compound  space group  system  theory  result
C8MoSi7  P3m1  In_Si defect (site 4 of 7), 14.3% In-doped  HSE  electronic density of states near the Fermi level (within about 0.4 eV) 0.115 states/eV per atom
BiIn6S12Sb  Pm  -  PET-OMAD-S (machine-learned potential)  polycrystalline transverse sound velocity 1.887 km/s; Debye temperature derived from elastic moduli 219.9 K